First-principles data

HSE06 run on Zr₅GeSb₃ (#193), relaxed using the r2SCAN functional finished: average Fermi velocity = 4.56 ×10⁵ m/s
r2SCAN run on an extra H atom in amorphous TiSi, in one cell, at the highest saddle of the easiest endless path, with nearby atoms Si 1.71, Ti 1.73, Ti 1.74 Å away (remark: a learned potential made the glass) finished: H net atomic charge (Bader partitioning) = -0.78 e, approx. partial volume V_H = 2.7 Å³, greatest distance moved by a host atom (one of the silicon atoms) = 0.14 Å
vdW-DF2 run on HfI₄ adsorbed on TiN(111) terminated by a complete O layer on the sites of the next N layer, 1.08 intact molecules per nm² (remark: not checked against measurements; an idealized termination; at best metastable, as a reacted form is lower in r2SCAN+rVV10; a bond of the surface opens) finished: E_slab+ads − E_slab − E_ads,free = -0.84 eV
ωB97X-D3(BJ) run on gaseous AlCl(NMe2)⁻, singlet, anion of: chloro(dimethylamido)aluminium finished: Hirshfeld charge on Al = -0.13 e, Hirshfeld charge on Cl = -0.42 e, Hirshfeld charge on the NMe2 ligand = -0.45 e
r2SCAN run on baddeleyite-type HfO₂, Si_Hf–W_Hf pair, charge +2, C1 symmetry, local vibrational mode: the 2nd highest of 2, mainly a stretch of O-Si (remark: its lab check passed, but had no case like this) finished: change in harmonic wavenumber when the defect's silicon-28 atom is replaced by silicon-30 = -6.6 cm^-1, change in harmonic vibrational frequency on ¹⁸O labelling of one ¹⁶O lying 1.66 Å from the Si of the defect = -26.9 cm^-1
PBE0-D3(BJ) run on gas-phase reaction SiMeCl3 + NH3 → SiCl3(NH2) + CH4 finished: ΔH(298 K) of reaction = -50.1 kJ/mol, reaction entropy at a temperature of 298 K and a pressure of 1 bar = 3 J/(mol K)
LAK + Boltzmann transport with a constant mean free path run on SrPb₃ (#221), relaxed using the r2SCAN functional (remark: not checked against measurements; the lattice has imaginary phonons at 295 K in one or more functionals) finished: Δρ_⊥/ρ_0 (orbital, averaged over three axes, Bλ = 100 T·nm) = 7.8 %, Δρ_⊥/ρ_0 (orbital, averaged over three axes, Bλ = 1000 T·nm) = 150 %, longitudinal Lorentz-force magnetoresistance Δρ/ρ_0 (three-axis mean, B × mean free path = 100 T nm) = 2.5 %, longitudinal Lorentz-force magnetoresistance Δρ/ρ_0 (three-axis mean, B × mean free path = 1000 T nm) = 20 %
a collision-limit estimate on ωB97M(2)//PBE0-D3(BJ) run on gas-phase reaction Pt(PMe3)2 → Pt(PMe3) + PMe3 (remark: not checked against measurements) finished: upper-limit estimate of log10(k_∞ / s⁻¹) at T = 200 °C = -6.2, upper-limit estimate of log10(k_∞ / s⁻¹) at T = 300 °C = -1.9, upper-limit estimate of log10(k_∞ / s⁻¹) at T = 400 °C = 1.2
DD-RSH-CAM run on ZnSe, Na_Zn defect (remark: this charge state isn't settled) finished: d_min(Na–Se), q = 0 = 2.61 Å, off-center displacement of Na (charge state 0) = 0.17 Å, d_min(Na–Se), q = -1 = 2.59 Å, off-center displacement of Na (charge state -1) = 0.02 Å
PBE0-D3(BJ)//ωB97X-D3(BJ) run on fragmentation of an isolated Mg(OAc)₂ molecule into Mg(OAc)⁻ and OAc upon electron attachment (remark: not checked against measurements) finished: reaction threshold energy from thermochemistry at 0 K = 4.39 eV
PBE0-D3(BJ)//ωB97X-D3(BJ) run on gas-phase dissociative electron attachment e⁻ + SiI(NMe2) → Si(NMe2)⁻ + I (remark: not checked against measurements; a ground state's spin is unsure) finished: reaction threshold energy from thermochemistry at 0 K = 2.81 eV
LC-ωPBE-D3(BJ)/SMD//B3LYP-D4 run on conversion of H₂O and SiH₂(OH)(SiH₂PH₂) to SiH₂(OH)₂ and SiH₃(PH₂) in an aqueous medium, pure water as a continuum only, non-dissociated solutes at 1 mol/L (remark: checked against only a few measurements) finished: ΔG_rxn at 25 °C = -100.6 kJ/mol